Q: What does PBEsol on r²SCAN+rVV10 geometries give for MgO in the rock-salt structure with Be occupying 2 of the 16 Mg sites in the cell (one quasi-random cell, (111) film clamped to the lattice of NbN, space group P1, pseudocubic axes a ≤ b ≤ c) (remark: not checked against measurements)?
A: The avg. Be Born effective charge (BEC, aa component) is 1.78 e, the average Z*bb(Be) is 1.79 e, the mean Born effective charge Z*cc of Be is 1.82 e, the avg. Mg Born effective charge (BEC, aa component) is 2.00 e, the average Z*bb(Mg) is 2.00 e and the mean Born effective charge Z*cc of Mg is 2.00 e.

Q: What does PBEsol on r²SCAN+rVV10 geometries give for MgO in the rock-salt structure with Be occupying 4 of the 16 Mg sites in the cell (single SQS, (111) film under -2% biaxial strain, space group P1, pseudocubic axes a ≤ b ≤ c) (remark: not checked against measurements; for one orientation of the dopants)?
A: The avg. Be Born effective charge (BEC, aa component) is 1.90 e, the average Z*bb(Be) is 1.90 e, the mean Born effective charge Z*cc of Be is 1.83 e, the avg. Mg Born effective charge (BEC, aa component) is 1.96 e, the average Z*bb(Mg) is 1.96 e and the mean Born effective charge Z*cc of Mg is 1.98 e.